Formula; Space group; System; Theory; Remark; Highest optical phonon frequency at Γ [cm-1]
BaMg3La2; P4/mmm; -3% uniaxial strain along [110]; r2SCAN; without LO-TO splitting; 211
TaNi2Ga; Fm-3m; -; HSE06; without LO-TO splitting; 198
La3LuS4; Cmmm; -; PBEsol; without LO-TO splitting; 295
HfPdIn2; P4/mmm; -; PBEsol; without LO-TO splitting; 167
zinc-blende CoN; -; at 9 GPa; r2SCAN; without LO-TO splitting; 677
MgHg2Te3; Cmc2_1; -; PBEsol; without LO-TO splitting; 245
Hg2Zn3SeTe4; R3m; -; PBEsol; without LO-TO splitting; 190
LaAuO; P4/nmm; -; SevenNet-l3i5+D3(BJ) (machine-learned potential); without LO-TO splitting; 409
CdIn4P4Se; R3m; +2.4% shear strain between [1-100] and [11-20]; SevenNet-0 (machine-learned potential); without LO-TO splitting; 318
Zr3S3SeTe2; Cm; +3% biaxial strain in the (001) plane, other dimensions held; rVV10; without LO-TO splitting; 302
CeScSi; I4/mmm; -3% biaxial strain in the (001) plane; PBEsol; without LO-TO splitting; 292
Ta2Pd; Fmmm; -; HSE06; without LO-TO splitting; 176